{"compound": "a free-standing (011) film of 8 cation layers cut from polar orthorhombic (Pca21) ZrO2", "system": "polar axis c, at -1.5% biaxial strain, bare", "method": "r²SCAN+rVV10", "remark": "not checked against measurements; includes the effect of the field from its faces' net charge; it may have no barrier to the lower form; only metastable", "excess stress per face along the cell's 5.19 Å edge (positive if tensile) [N/m]": -1.08, "excess stress per face perpendicular to the cell's 5.19 Å edge (positive if tensile) [N/m]": 2.99, "magnitude of the shear excess stress per face along the cell's 5.19 Å edge [N/m]": 1.47}